First-principles data

We ran MACE-MPA-0 (machine-learned potential) on Zn6S3Se2Te (space group P3m1) and found that its lowest Γ-point phonon frequency excluding acoustic modes (imaginary reported as negative) is 29.62 cm⁻¹.